Within HSE06 hybrid DFT, oxygen vacancy with incorporated fluorine near the interface between amorphous HfO2 and the amorphous SiO2 beneath it (depth in a-HfO2 = 5.5 Å, relative to interface 1) (remark: one site in one model; not checked against measurements) is found to have a binding energy (positive if bound) relative to interstitial F 4.7 Å into the amorphous HfO2 (Fermi level at the CBM of amorphous HfO2) of -0.82 eV.